hydrogen-containing amorphous carbon (36 at.% H, cell formula C96H54), reaction C=C + HBr → C(Br)-CH of one molecule with one C=C bond, at one 1.32 Å bond picked as typical, with the attacked C bonded to 3 C, and the double bond's other C to 3 C at angles of 116° and 126° to the bond, at the transition state; r2SCAN+rVV10 (remark: the glass is a bond-switching model); distance from the attacked C to the double bond's other C: 1.51 Å; distance from the molecule-derived Br to the attacked C site: 2.19 angstrom; d(Br_molecule–H_transferred): 2.18 angstrom; distance from the double bond's other C to the transferred H: 1.07 Å